Task: estimate the r2SCAN+U result for the (110) surface of ZnFeAlO4 (space group Imma) (ending in half a plane of Zn over FeAlO4, from the bulk band edges).
Answer: ionization potential 5.77 eV

Q: What does HSE06 give for the (01-12) surface of rhombohedral Cu2NiMn3O8 (space group R-3m, #166) (terminated by half a plane of Cu over Mn2O4, from the bulk band edges)?
A: The ionization potential is 5.39 eV.

Q: What does r2SCAN give for substitutional Ge on the La site complexed with substitutional Y on the La site (Ge_{La}–Y_{La}) in A-type La2O3 (remark: Ge_La–Y_La(-1) has rearranged away from the named sites; the host may rearrange around Ge_La–Y_La(-1))?
A: The metastable (0/-) defect level above the top of the valence band is 2.10 eV and the metastable (-/2-) defect level above the top of the valence band is 4.10 eV.

Q: What does DD-RSH-CAM give for substitutional Ca on the Mo site (Ca_{Mo}) in molybdenite (MoS2) (space group P6_3/mmc, #194) (remark: further charges may be stable)?
A: The zero-phonon line (ZPL) for hole capture at q = -2 is 0.80 eV, the Franck–Condon relaxation energy on hole trapping by the -2 charge state is 0.03 eV, the emission maximum assuming radiative hole capture by a center of charge -2 is 0.77 eV and the photoluminescence linewidth at 300 K for recombination of a valence-band hole with the defect in charge state -2 is 0.10 eV.

Q: What does r2SCAN give for substitutional Sn on the Hf site complexed with an interstitial H atom (Sn_{Hf}–H_{i}) in monoclinic HfO2 (space group P2_1/c, #14)?
A: The (+/-) defect level above the top of the valence band is 3.23 eV and the (-/3-) defect level above the top of the valence band is 3.93 eV.

Task: estimate the r2SCAN+rVV10 result for orthorhombic ScAlTe3 (space group Ama2, #40).
Answer: calculated single-layer band gap 0.99 eV and calculated SOC-included band gap Eg of the monolayer 0.83 eV

Q: What does r2SCAN+U+rVV10 give for rhombohedral Mg3CoCl8 (space group R-3m, #166)?
A: The exfoliation energy is 11.7 meV/Å², the energy per atom required to isolate a layer from the bulk is 44 meV/atom, the IE (monolayer) is 8.01 eV, the monolayer electron affinity is 4.58 eV and the layer thickness between outermost atomic planes is 2.75 angstrom.

Q: What does r2SCAN with HSE06 band edges give for substitutional Zr on the Sc site (Zr_{Sc}) in monoclinic ordered Sc0.25Ga0.75N (space group Cm, #8)?
A: The (+/0) defect level above the top of the valence band is 3.36 eV and the (+/0) defect level below the bottom of the conduction band is 0.02 eV.